Computed values

## tetragonal ordered CdTe0.5Se0.5 [P-4m2, tetragonal], Ga interstitial defect (Ga(i))
r2SCAN+rVV10 results
binding energy for single-Ga insertion: -1.91 eV
relaxation volume Ω_rel of an interstitial gallium atom: 23.7 Å³
change in total magnetic moment of the cell on adding one Ga atom: 0.00 Bohr magnetons

## tetragonal WSi2 [I4/mmm, tetragonal], Ga interstitial defect (Ga(i))
r²SCAN results
remark: with the framework broken
binding energy for single-Ga insertion: -6.38 eV